Pb2SnS2Te in P-3m1, (11-20) surface, 6.4 Å film
functional: LAK
remark: doubtful: it includes the strain energy of another functional's geometry
surface energy γ: 0.4 J/m^2